{"compound": "MoFeB2", "space_group": "Pmc21", "system": "+2% biaxial strain in the (100) plane", "method": "DFT-PBEsol", "magnetization M [μB per atom]": 0.36}